With ωB97X-D3(BJ), we obtain for the SiHCl(CH₂CH₃)₂ + Zn(C₂H₅)₂ → SiH(CH₂CH₃)₃ + Zn(C₂H₅)Cl ligand-exchange transition state in the gas phase (singlet path) a d(Si–Cl) of the breaking bond of 2.30 Å, a Si-Cl Mayer bond order (breaking bond) of 0.71, a d(Zn–C) of the breaking bond of 2.04 Å, a Zn-C Mayer bond order (breaking bond) of 0.70, a forming Si–C bond length of 2.47 Å and a Mayer bond index for the forming Si-C bond of 0.37.